When a (0 1 0)-oriented GeSiO4 surface [Cmmm, No. 65] (9.2 Å film) is calculated with HSE06@PBE, the calculated E_g is 3.90 eV.

We ran WC on Cs2Y2Hg2SeS5 [Amm2] and found that its calculated E_g is 1.74 eV.

When a (1 0 0)-oriented SrBr2 surface [Pnma, No. 62] (17.3 Å film) is calculated with DFT (PBE), the calculated E_g is 4.43 eV.

We ran DFT (PBEsol) on a (1 0 0)-oriented MgNi2P surface [Pnma, No. 62] (12.8 Å film) and found that its calculated E_g is 0.00 eV.